Calculated properties

| Compound | Symmetry | Functional | n(0) | Electronic part of the relative permittivity (εel) | Refractive index at a wavelength of 589 nm | Birefringence in the long-wavelength limit | Birefringence (λ = 589 nm) | Abbe number Vd |
|---|---|---|---|---|---|---|---|---|
| Ta₂O₉S₂ | No. 14 | r2SCAN shifted to the HSE06 gap | 1.95 | 3.80 | 2.00 | 0.045 | 0.052 | 24 |
| W₂Ba₃O₉ | No. 167 | r2SCAN shifted to the HSE06 gap | 2.03 | 4.14 | 2.08 | 0.103 | 0.113 | 35 |
| Be₂TlRbF₆ | No. 74 | r2SCAN shifted to the HSE06 gap | 1.54 | 2.38 | 1.56 | 0.056 | 0.067 | 42 |
| CuMg14AlO16 | Pmmm | r2SCAN shifted to the HSE06 gap | 1.70 | 2.91 | 1.72 | 0.015 | 0.019 | 59 |